Computed values

Q: What does PBEsol give for ordered Ge0.5Si0.5O2 in P2_1 (applied [001]–[010] shear of +2.25%) (remark: doubtful)?
A: The hole effective mass (harmonic mean over directions) is 2.724 m₀.

Q: What does PBE give for TaScO4 in Cmc2_1 (remark: doubtful)?
A: The hole effective mass (harmonic mean over directions) is 1.465 m₀.

Task: estimate the PBE+D3(BJ) result for SnMgO2 in P4mm (at 4 GPa).
Answer: hole effective mass (harmonic mean over directions) 0.628 m₀

Task: estimate the LDA result for Mg6O5S in P2/m (-1.5% uniaxial strain along [010]) (remark: doubtful).
Answer: hole effective mass (harmonic mean over directions) 0.522 m₀

Task: estimate the PBEsol result for KSbF6 in P4_2/mcm (at 10 GPa).
Answer: hole effective mass (harmonic mean over directions) 4.149 m₀

Task: estimate the PBE result for TiHfPbSrO6 in I-4 (remark: doubtful).
Answer: hole effective mass (harmonic mean over directions) 1.187 m₀

Task: estimate the revPBE result for h-BN in P6_3/mmc (uniaxially strained by -0.8% along [11-20]) (remark: doubtful: the cell may not be fully relaxed).
Answer: hole effective mass (harmonic mean over directions) 0.909 m₀

Task: estimate the LDA result for SbBN2 in R3 (keeping the AlBN2 lattice).
Answer: hole effective mass (harmonic mean over directions) 0.872 m₀

Task: estimate the PBE result for Ca2PI in R-3m (uniaxially strained by -1.2% along [11-20]).
Answer: hole effective mass (harmonic mean over directions) 0.707 m₀, elastic strain energy 0.890 meV atom⁻¹ and axial stress under uniaxial loading (tensile positive) -0.758 GPa

Task: estimate the r2SCAN+rVV10 result for GeSb2S2Te2 in R3m.
Answer: hole effective mass (harmonic mean over directions) 1.155 m₀

Q: What does r2SCAN give for VLiRb2S4 in Fddd?
A: The hole effective mass (harmonic mean over directions) is 1.999 m₀.

Task: estimate the PBEsol result for SnTi2PbO6 in P4/mmm (at 4.5 GPa).
Answer: hole effective mass (harmonic mean over directions) 0.376 m₀